Calculated properties

In₃GaAs₃Sb (R3m, No. 160), germanium-for-gallium substitution (GeGa), 1 in every 4 substituted
functional: r²SCAN
remark: doubtful: two programs disagree under PBEsol
lattice constant c: 42.42 Å

zircon-type LuVO4 (I41/amd), P substituting for O, 12.5% P
functional: HSE
lattice constant c: 6.301 Å
mean separation between the doped site and its nearest neighbour (NN): 2.184 Å
relative variation of the volume per atom: 14.49 %

BaSi₂ (P6/mmm, No. 191), gold-for-silicon substitution (AuSi), 1 in every 24 substituted
functional: r²SCAN
remark: doubtful: the cells may differ in a second way, such as a distortion that only some of them made, so their differences needn't come from the stated change
lattice constant c: 5.152 Å
relative variation of the volume per atom: 0.496 %

rutile SnO₂, silicon-for-oxygen substitution (SiO), 1 in every 16 substituted
functional: r²SCAN
lattice constant c: 3.282 Å
mean distance between the dopant and its 3 nearest neighbours: 2.220 Å
relative variation of the volume per atom: 6.293 %

BaMgGe (Pnma, No. 62)
functional: r²SCAN
remark: doubtful
lattice constant c: 8.674 Å

Ga₃Al₃P₂As₄ (Pm, No. 6), silicon-for-arsenic substitution (SiAs) (site 4 of 4), 1 in every 8 substituted
functional: r²SCAN
lattice constant c: 11.91 Å
relative variation of the volume per atom: -0.015 %

GeBi₂Te₄ (R3̄m, No. 166), yttrium-for-bismuth substitution (YBi), 25% Y substitution
functional: r2SCAN+rVV10
remark: doubtful
lattice constant c: 41.87 Å

1T-PtS₂
functional: r2SCAN+rVV10
remark: doubtful: the k-mesh, or the interpolation on it, may be too coarse
lattice constant c: 5.206 Å
experiment: a = 3.55, c = 5.03 Å (CdI2 type (C6))

scheelite-type BaWO₄, magnesium-for-tungsten substitution (MgW), 25% Mg substitution
functional: r²SCAN
lattice constant c: 12.71 Å
mean distance between the dopant and its 4 nearest neighbours: 2.014 Å
relative variation of the volume per atom: -1.065 %

Sn₂Ge₃S₂Se₃ (Cm, No. 8), gallium-for-germanium substitution (GaGe) (site 1 of 3), 1 in every 9 substituted
functional: GGA-PBEsol
remark: doubtful
lattice constant c: 16.42 Å

InGeGaTe3 (Fmm2)
functional: r²SCAN
lattice constant c: 19.07 Å
D_calc: 6.284 g/cm3
mean nearest-neighbor separation: 2.870 Å
mean bond length at the Ge site for 5-fold coordination: 2.945 Å

Ba3SrNb2O9 (P-3m1), As substituting for O (6-fold site), 1 in 18
functional: r²SCAN
lattice constant c: 7.545 Å
mean distance between the dopant and its 2 nearest neighbours: 2.633 Å
relative variation of the volume per atom: 4.038 %

PdBr₂ (P4₂/mnm, No. 136), selenium-for-bromine substitution (SeBr), 12.5% Se substitution
functional: rev-vdW-DF2
lattice constant c: 3.839 Å
mean distance between the dopant and its 3 nearest neighbours: 2.488 Å
relative variation of the volume per atom: -1.834 %

Zr₄V₃N₇ (R3m, No. 160), sulfur-for-nitrogen substitution (S_N) (site 7 of 7), 14.3% S substitution
functional: r²SCAN
lattice constant c: 55.26 Å
mean distance between the dopant and its 6 nearest neighbours: 2.661 Å

MnO (P-62m)
functional: r²SCAN
lattice constant c: 2.886 Å
D_calc: 5.044 g/cm3
mean nearest-neighbor separation: 2.070 Å
mean bond length at the Mn site for 3-fold coordination: 2.134 Å
experiment: MnO (manganosite, Fm-3m): density = 5.36 g/cm³

Co₂P (P6̄2m, No. 189), gold-for-cobalt substitution (AuCo) (4-fold site), 1 in every 18 substituted
functional: GGA-PBEsol
lattice constant c: 3.344 Å
mean distance between the dopant and its 4 nearest neighbours: 2.427 Å
relative variation of the volume per atom: 3.595 %